Simulation summary

harmonic transition-state theory on RPBE//rev-vdW-DF2 predicts that the reaction HCOOH* → CHOH* + O* on Ru(0001) precovered with 5.9 CO per nm² (1.02 nm² cell) (remark: the reactant is unbound in this method, so this means little) has a base-10 logarithm of the forward reaction rate constant in s⁻¹ at 200 °C of 3.6, a base-10 logarithm of the forward reaction rate constant in s⁻¹ at 300 °C of 5.1 and a base-10 logarithm of the forward reaction rate constant in s⁻¹ at 400 °C of 6.3.